First-principles data

At the r²SCAN+rVV10 level, YCu3Sb3 (#194) shows a D_calc of 6.98 g/cc, a decomposition energy ΔEd (compound minus competing phases) of 177 meV/atom, a cohesion energy of 3.82 eV/atom and a DOS(EF) of 0.31 per eV per atom.
According to DFT-HSE06, KBa5Hf4OsTcO18 (#10) has a calculated bandgap of 1.81 eV.
At the r²SCAN+rVV10 level, HfRu2Te6 (Pnnm) shows a V/N of 26.1 Å³ per atom.
According to diffusion Monte Carlo on cohesion (with LDA's fixed nodes), MgBe8P6 (#13) has a diffusion Monte Carlo cohesive energy of 3.60 eV/atom.
According to DFT-r2SCAN, Al4SiC2 (#227) has a total magnetic moment per atom of 0.00 Bohr magnetons per atom.
At the DFT-r2SCAN level, LiMnP (P4/nmm) shows a total magnetic moment per atom of 0.00 Bohr magnetons per atom.
According to DFT-r2SCAN, Cu2Be2O5 (#6) has a D_calc of 4.46 g/cc, a decomposition energy ΔEd (compound minus competing phases) of 61 meV/atom, a cohesion energy of 4.90 eV/atom and a DOS(EF) of 0.08 per eV per atom.
According to r²SCAN+rVV10, SiTe3 (#145) (no spin) has a V/N of 33.9 Å³ per atom.
According to r²SCAN+U+rVV10, YVI5 (#63) has a total magnetic moment per atom of 0.00 Bohr magnetons per atom.
According to r²SCAN+U, Cu3MgSi4O12 (#4) has a D_calc of 4.01 g/cc and a decomposition energy ΔEd (compound minus competing phases) of 31 meV/atom.
According to DFT-r2SCAN, CoNi6Ga (R-3m) has a heat of formation of -0.12 eV/atom.
At the DFT-r2SCAN level, BaZnSb2O5 (#62) shows a total magnetic moment per atom of 0.00 Bohr magnetons per atom.
According to DFT-r2SCAN, MgCdZnO3 (Pm) has a heat of formation of -1.83 eV/atom.
At the DFT-r2SCAN level, Eu2LuS3 (#164) (remark: the magnetic order is undecided) shows a largest atom-resolved magnetic moment of 6.75 μ_B, a μ_0M_s of 1.18 T, an abs(P(EF)) of 26 % and an E(lowest non-FM order) − E(FM) of 1 meV per magnetic atom.
According to DFT-HSE06, Mn2SiO6 (#60) has a largest atom-resolved magnetic moment of 2.55 μ_B, a μ_0M_s of 0.00 T and an E(lowest non-FM order) − E(FM) of -14 meV per magnetic atom.
At the DFT-r2SCAN level, Ba7Ir6O19 (#12) shows a D_calc of 8.65 g/cc, a decomposition energy ΔEd (compound minus competing phases) of 1 meV/atom and a cohesion energy of 5.37 eV/atom.